First-principles data

compound; space group; system; functional; result
triclinic C8H9NSe; P-1, no. 2; -; HSE06+D3; computed lowest direct band-gap energy E_dir 3.134 eV
Na2CaHfTe4; P2/m; +2% biaxial strain in the (010) plane; DD-PBE0; computed lowest direct band-gap energy E_dir 0.875 eV
orthorhombic CH4P2S; P2_12_12, no. 18; at 0.5 GPa; HSE06+D3; computed lowest direct band-gap energy E_dir 2.463 eV
trigonal SnZrS2Se2; P-3m1, no. 164; on the lattice of TiSnS2Se2; mTASK; computed lowest direct band-gap energy E_dir 1.688 eV
Cs3LuF6; Fm-3m; on the lattice of Cs3ScF6; MS2; computed lowest direct band-gap energy E_dir 5.503 eV
orthorhombic C2H6S2; P2_12_12_1, no. 19; +4.5% shear strain between [100] and [010]; HISS; "computed lowest direct band-gap energy E_dir 6.078 eV; harmonic average of the effective mass of holes over crystal directions 3.335 m0"
K4Ag3AuZr2S8; C2; -; GGA-PBEsol; computed lowest direct band-gap energy E_dir 1.565 eV
orthorhombic NbOBr3; Aem2, no. 39; on the lattice of VOBr3; r²SCAN; computed lowest direct band-gap energy E_dir 1.884 eV